First-principles data

| formula | symmetry | system | theory | remark | result | experimental value |
|---|---|---|---|---|---|---|
| hP12-WB2 | - | Cl_B (site 2 of 3), 1-in-32 replacement | PBE | - | lattice constant a 3.033 Å; lattice constant c 14.55 Å; mean distance from the doped site to its 3 nearest neighbours 2.284 Å; change in volume per atom 4.436 % | - |
| PdPtGeSi(010) slab | P2_1/m | film 3.6 angstroms in thickness | PBE | - | surface energy 0.95 J/m² | - |
| minrecordite (ZnCaC2O6) | - | - | MACE-MPA-0 (machine-learned potential) | - | energy of mixing from CaCO3 and ZnCO3 in the R-3c structure 3.367 meV/atom | - |
| ZnLiPTe3Se | P1 | - | optB86b-vdW | doubtful: it includes the strain energy of another functional's geometry | energy of mixing from LiZnPTe4 and LiZnPSe4 in the I-4 structure 3.277 meV/atom | - |
| ZnGeN2(11-20) slab | R3m | film 9.6 angstroms in thickness | PBEsol | - | electron affinity 5.03 eV | - |
| B6PN5 | P31m | neutral v_B (next to 3 N), cell size N_atoms = 36 | PBEsol | - | mean outward shift of the defect site's first shell of neighbours 0.297 Å; largest shift of a host atom 0.418 Å | - |
| Al3As2Sb | Imm2 | - | PET-OMAD-S (machine-learned potential) | - | energy of formation -0.31 eV per atom | - |
| TiHfS2Se2 | Pm | two-dimensional crystal, 2L | PBE+D3(BJ) | - | mean distance to the nearest neighbour 2.497 Å; height between the outermost atoms 8.924 Å; mean spacing of the layers 5.858 Å | - |
| Mg2SiO4 | P-3m1 | F substituting for O (site 1 of 2), 1 in 24 | SevenNet-l3i5 (machine-learned potential) | - | substitution energy 2.42 eV | - |
| BP | Fmm2 | two-dimensional crystal, 1L nanosheet | r2SCAN+rVV10 | - | electron affinity 4.17 eV | - |
| AlGa5PAs5 | Pm | neutral v_As (site 5 of 5), 24-atom cell, chemical potentials of the pure elements | PBE+D3(BJ) | doubtful: it includes the strain energy of another functional's geometry | defect formation energy 3.23 eV | - |
| stannite SnCdCu2Se4 | I-42m | neutral v_Se, 32-atom cell, chemical potentials of the pure elements | PBE | doubtful: it includes the strain energy of another functional's geometry | defect formation energy 1.42 eV | - |
| MnNiS2 | R-3m | (10-10) surface, 4.8 Å film | LDA | - | work function 5.40 eV | - |
| fcc Mg(311) slab | - | film 6.8 angstroms in thickness | PBEsol+D3(BJ) | doubtful: it includes the strain energy of another functional's geometry | surface energy 1.04 J/m² | Mg (P63/mmc): mean surface energy = 0.79 J/m² |
| SnGeO4(010) slab | P2_1/c | film 7.0 angstroms in thickness | HSE03 | - | ionization potential 9.05 eV | - |
| ZnMgO2(11-20) slab | P3m1 | film 9.8 angstroms in thickness | PBEsol+U | doubtful: it includes the strain energy of another functional's geometry | surface energy 1.25 J/m² | - |
| Pt2PdLi2SN8 | C2/m | - | RPBE | doubtful: it includes the strain energy of another functional's geometry | energy of formation 0.86 eV per atom | - |
| Ru3FeCr4N2 | I4/mmm | - | PBE | - | density of states within about 0.4 eV of the Fermi level 1.131 states/eV per atom | - |
| B4 MgO | - | neutral Cu_i, oxygen-rich, 36 atoms/cell | MACE-MPA-0 (machine-learned potential) | - | defect formation energy 3.84 eV | - |
| Zr3HfO8 | I-42m | neutral F_i, cell size N_atoms = 24 | PBE | - | net spin moment of the cell 1 μB; largest spin moment on one atom 0.456 μB | - |
| BaAl4 | I4/mmm | (100) surface, 4.6 Å film | PBEsol | - | work function 2.99 eV | - |
| In2SeS | P63mc | - | PBE+D3(BJ) | - | computed band gap 0.57 eV | - |
| Ge3Si3N8 | Pm | neutral v_N (site 7 of 8), 28-atom cell, chemical potentials of the pure elements | PET-OMat-S (machine-learned potential) | - | defect formation energy 2.17 eV | - |
| wurtzite CdS(11-20) slab | - | film 8.3 angstroms in thickness | PBEsol | - | surface energy 0.39 J/m² | - |